formula	symmetry	method	calculated energy gap [eV]
Pt1 Zn5 Zr6	Immm, no. 71	DFT (r2SCAN)	0.00